fluorinated monoclinic HfO2(001), with 7.6 bridging F per nm², recoil ejection of F from the surface, kick 50° from the outward normal at a random open azimuth to the F atom, which has 2 F-Hf bonds to the surface and is outermost, 1.06 nm² cell at 0 K by PBEsol on r²SCAN geometries (remark: not checked against measurements) -> ΔE for removal of neutral F to infinity (all atoms frozen) 7.58 eV